Computed values

## InGa4As5 (Cm)
PET-OMat-S (machine-learned potential) results
remark: without LO-TO splitting
ω_max(Γ): 246 1/cm